At the DD-r²SCAN level, Ta on Si's site in zinc-blende SiGe (space group F-43m) (an ordered alloy, net spin 1 μB at charge 0 and 2 μB at charge -1) shows a charge-state transition level (0/-1) referenced to the VBM of 0.57 eV and a charge-state transition level (0/-1) under the CBM of 0.53 eV. At the HISS level, Ge on Si's site next to interstitial H in diamond cubic Si (space group Fd-3m) (net spin 0 μB at charge +1 and 1 μB at charge 0) (remark: one charge is never the lowest (negative U); this method missed its lab check) shows a charge-state transition level (+1/0) referenced to the VBM of 1.22 eV and a charge-state transition level (+1/0) under the CBM of 0.20 eV. According to r2SCAN meta-GGA, Y on Al's site next to a vacancy of Al in wurtzite AlN (space group P63mc) (net spin 1 μB at charge -2 and 0 μB at charge -3, in a metastable form at charge -2) (remark: this method missed its lab check) has a charge-state transition level (-2/-3) referenced to the VBM of 2.23 eV and a charge-state transition level (-2/-3) under the CBM of 2.67 eV. According to G₀W₀@r²SCAN + r²SCAN relaxation energies, interstitial Au in bixbyite In2O3 (space group Ia-3) (remark: a lower state may be missing; spin-orbit coupling matters here, and is left out; less sure for a partly filled d or f shell; the host's gap may be too narrow; not converged with the cell's size; not checked against measurements) has a charge-state transition level (+2/+1) referenced to the VBM of 0.83 eV. According to DD-r²SCAN, O_{N} in c-BN (spin magnetic moments of 0 and 1 μB in charge states +1 and 0, respectively) (remark: one charge is never the lowest (negative U)) has a charge-state transition level (+1/0) referenced to the VBM of 5.88 eV and a charge-state transition level (+1/0) under the CBM of 0.80 eV. Measurements on BN (h-BN, P63/mmc) find a defect level below the conduction band of 0.6 eV (for O, donor, O on N site). Measurements on BN (hexagonal, P63/mmc) find a defect level below the conduction band of 0.56 eV (for O, donor, O on N site, temperature-dependent resistivity). According to DD-RSH-CAM + a hydrogenic model with r²SCAN's band mass, interstitial Li in InAl7N8 (space group Cm) (an ordered alloy) (remark: a lower state may be missing; this method missed its lab check) has a charge-state transition level (+1/0) referenced to the VBM of 5.17 eV and a charge-state transition level (+1/0) under the CBM of 0.05 eV. At the rev-vdW-DF2 level, Mn_W+V_S defect complex in free-standing 2H-WS2 single layer (remark: such values missed their lab check) shows a charge-state transition level (-1/-2) referenced to the VBM of 2.68 eV, a charge-state transition level (-1/-2) under the CBM of -0.82 eV and a vacuum-aligned ε(-1/-2) of -3.25 eV. According to r²SCAN+rVV10 with HSE06 band edges, As on Sb's site in orthorhombic Sb2Se3 (space group Pnma) (on the 4c site with 5 Se neighbours at a mean 2.84 Å) (remark: a charge may not be stable) has a charge-state transition level (+2/0) referenced to the VBM of 0.08 eV, a charge-state transition level (+2/0) under the CBM of 1.33 eV, a charge-state transition level (0/-2) referenced to the VBM of 1.36 eV and a charge-state transition level (0/-2) under the CBM of 0.05 eV. At the HSE06 hybrid DFT level, interstitial H inside the layer in free-standing monolayer 1T-ZrS2 (remark: depends on the cell's size; the same atoms are lower as another defect; one charge is never the lowest in HSE06 (negative U); such values missed their lab check) shows a charge-state transition level (0/-1) referenced to the VBM of 0.91 eV, a charge-state transition level (0/-1) under the CBM of 1.15 eV and a vacuum-aligned ε(0/-1) of -6.20 eV. According to HSE06 hybrid DFT, Cu_Pt in free-standing monolayer 1T-PtSe2 (remark: a charge is only barely stable; such values missed their lab check) has a charge-state transition level (+1/0) referenced to the VBM of 0.01 eV, a charge-state transition level (+1/0) under the CBM of 1.96 eV and a vacuum-aligned ε(+1/0) of -6.12 eV. According to DD-r²SCAN, Hg_{Hf} in monoclinic HfO2 (space group #14) (spin magnetic moments of 0 and 1 μB in charge states 0 and -1, respectively) has a charge-state transition level (0/-1) referenced to the VBM of 1.67 eV and a charge-state transition level (0/-1) under the CBM of 4.91 eV. At the r²SCAN with HSE06 band edges + a hydrogenic model with r²SCAN's band mass level, H_{O} in tausonite (SrTiO3) (remark: the host's gap is unsure; this method missed its lab check) shows a charge-state transition level (+1/0) referenced to the VBM of 3.33 eV and a charge-state transition level (+1/0) under the CBM of 0.00 eV. At the HISS level, Hg_{Si} in quartz (SiO2) (space group #154) (total magnetic moment 0 μB for q = 0 and 1 μB for q = -1, metastable configuration at q = -1) (remark: this method missed its lab check) shows a charge-state transition level (0/-1) referenced to the VBM of 4.03 eV and a charge-state transition level (0/-1) under the CBM of 4.95 eV. At the HSE06 hybrid DFT level, W_Se in free-standing monolayer Janus 2H-WSSe (remark: such values missed their lab check) shows a charge-state transition level (+2/+1) referenced to the VBM of -0.50 eV, a charge-state transition level (+2/+1) under the CBM of 2.74 eV, a vacuum-aligned ε(+2/+1) of -6.32 eV, a charge-state transition level (+1/0) referenced to the VBM of 0.79 eV, a charge-state transition level (+1/0) under the CBM of 1.45 eV and a vacuum-aligned ε(+1/0) of -5.02 eV. According to r²SCAN+rVV10+SOC, an adatom of N on free-standing monolayer phosphorene (remark: the same atoms are lower as another defect; such values missed their lab check) has a charge-state transition level (+1/0) referenced to the VBM of 0.14 eV, a charge-state transition level (+1/0) under the CBM of 0.89 eV, a vacuum-aligned ε(+1/0) of -5.06 eV, a charge-state transition level (0/-1) referenced to the VBM of 0.70 eV, a charge-state transition level (0/-1) under the CBM of 0.33 eV and a vacuum-aligned ε(0/-1) of -4.50 eV. At the HSE06 hybrid DFT level, S_{Ge} in diamond-cubic Ge (space group #227) (spin magnetic moments of 1 and 0 μB in charge states +1 and 0, respectively) (remark: it has rearranged away from the named sites) shows a charge-state transition level (+1/0) referenced to the VBM of 0.44 eV and a charge-state transition level (+1/0) under the CBM of 0.36 eV. In experiments on Ge (Fd-3m), the defect level below the conduction band is 0.3 eV (for S, donor (+/0), substitutional). According to HSE06 on r²SCAN geometries, an Ru atom dissolved interstitially in amorphous La2O3 (energetically preferred site of each cell, arithmetic mean over cells) (remark: not checked against measurements; a learned potential made the glass; charge or spin leaves the guest in some cells; this method may prefer other sites) has a charge-state transition level (0/-1) referenced to the VBM of 3.90 eV. According to r²SCAN with HSE06 band edges, interstitial H in cubic La2O3 (space group Ia-3) (remark: r2SCAN misplaces the host's 4f levels; a lower state may be missing; a charge may not be stable; the host's gap may be too narrow) has a charge-state transition level (+1/-1) referenced to the VBM of 2.96 eV and a charge-state transition level (+1/-1) under the CBM of 1.96 eV. According to r²SCAN with HSE06 band edges, Cu_{Si} in 3C-SiC (space group #216) (remark: less sure for a partly filled d or f shell; this method missed its lab check) has a charge-state transition level (0/-1) referenced to the VBM of 1.59 eV and a charge-state transition level (0/-1) under the CBM of 0.64 eV. According to r²SCAN with HSE06 band edges, As on O's site in rutile SnO2 (space group P42/mnm) (remark: a lower state may be missing; the host's gap may be too narrow; this method missed its lab check) has a charge-state transition level (+1/0) referenced to the VBM of 2.63 eV and a charge-state transition level (+1/0) under the CBM of 0.22 eV. At the r2SCAN meta-GGA level, an Al atom dissolved interstitially in amorphous MgSiO3 (energetically preferred site of each cell, arithmetic mean over cells) (remark: not checked against measurements; a learned potential made the glass; a charge between them is left out, as it didn't stay on the guest) shows a charge-state transition level (+3/+1) referenced to the VBM of 2.95 eV. According to dielectric-dependent range-separated hybrid r²SCAN, Na_Sn in free-standing monolayer 1T-SnS2 (remark: such values missed their lab check) has a charge-state transition level (-1/-2) referenced to the VBM of 3.23 eV, a charge-state transition level (-1/-2) under the CBM of 0.36 eV and a vacuum-aligned ε(-1/-2) of -4.80 eV. According to r²SCAN+rVV10+SOC, Nb on Mo's site in free-standing monolayer MoS2 (2H) under 4% biaxial tension (remark: such values missed their lab check) has a charge-state transition level (+1/0) referenced to the VBM of -0.26 eV, a charge-state transition level (+1/0) under the CBM of 1.14 eV, a vacuum-aligned ε(+1/0) of -6.16 eV, a charge-state transition level (0/-1) referenced to the VBM of 0.45 eV, a charge-state transition level (0/-1) under the CBM of 0.43 eV and a vacuum-aligned ε(0/-1) of -5.45 eV. At the r2SCAN meta-GGA level, As_{C}-H_{i} in cubic diamond (C) (lowest-energy configuration for each charge state) (remark: the pair may not be bound) shows a charge-state transition level (+1/0) referenced to the VBM of 2.07 eV, a pressure coefficient of the energy separation from the VBM up to the (+1/0) level of -11 meV/GPa and a pressure coefficient of the energy separation from the (+1/0) level up to the CBM of 17 meV/GPa. At the HSE06 hybrid DFT level, Mo_{Ga} in GaAl7N8 (space group #8) (ordered phase of the alloy) (remark: less sure for a partly filled d or f shell; a charge may not be stable; the host's gap may be too narrow) shows a charge-state transition level (-1/-2) referenced to the VBM of 5.04 eV and a charge-state transition level (-1/-2) under the CBM of 0.19 eV. At the DD-r²SCAN level, O_{N}-Vac_{N} in beta-Si3N4 (space group #176) (lowest-energy configuration for each charge state) (remark: its two charges lie on unlike sites or axes; not checked against measurements) shows a charge-state transition level (0/-1) referenced to the VBM of 4.67 eV, a pressure coefficient of the energy separation from the VBM up to the (0/-1) level of 5 meV/GPa and a pressure coefficient of the energy separation from the (0/-1) level up to the CBM of 9 meV/GPa. At the r²SCAN+rVV10 level, C_Se in free-standing monolayer 1T-SnSe2 (remark: depends on the cell's size; the same atoms are lower as another defect; such values missed their lab check) shows a charge-state transition level (0/-1) referenced to the VBM of 1.17 eV, a charge-state transition level (0/-1) under the CBM of -0.07 eV and a vacuum-aligned ε(0/-1) of -5.16 eV. At the DD-r²SCAN level, Sb_{N} in alpha-GaN (spin magnetic moments of 1 and 0 μB in charge states +1 and 0, respectively) shows a charge-state transition level (+1/0) referenced to the VBM of 1.18 eV and a charge-state transition level (+1/0) under the CBM of 2.51 eV. At the r2SCAN meta-GGA level, Al_{Ga}-O_{i} in InGaZnO4 (space group #10) (cations ordered, energetically most favourable configuration at each charge) (remark: one charge would lose its carrier to a band; not checked against measurements) shows a charge-state transition level (+1/0) referenced to the VBM of -0.12 eV, a pressure coefficient of the energy separation from the VBM up to the (+1/0) level of -21 meV/GPa and a pressure coefficient of the energy separation from the (+1/0) level up to the CBM of 40 meV/GPa. At the G₀W₀@r²SCAN + r²SCAN relaxation energies level, F_{i} in quartz-type GeO2 (remark: a lower state may be missing; the host's gap may be too narrow; the carriers probably lie mostly on the host's atoms; not converged with the cell's size; not checked against measurements) shows a charge-state transition level (+1/0) referenced to the VBM of 2.69 eV and a charge-state transition level (0/-1) referenced to the VBM of 2.32 eV. According to HSE06 hybrid DFT, Mo_{Ga} in beta-Ga2O3 (space group #12) (Wyckoff position 4i, 4-fold coordinated by O, average bond length 1.85 Å) (remark: less sure for a partly filled d or f shell; the host's gap may be too narrow) has a charge-state transition level (+3/+2) referenced to the VBM of 1.70 eV, a charge-state transition level (+3/+2) under the CBM of 2.53 eV, a charge-state transition level (+2/+1) referenced to the VBM of 2.68 eV and a charge-state transition level (+2/+1) under the CBM of 1.55 eV. At the r²SCAN+rVV10 level, a vacancy of Se in free-standing monolayer WSe2 (2H) under 4% biaxial tension (remark: such values missed their lab check) shows a charge-state transition level (0/-1) referenced to the VBM of 1.26 eV, a charge-state transition level (0/-1) under the CBM of -0.14 eV and a vacuum-aligned ε(0/-1) of -4.15 eV.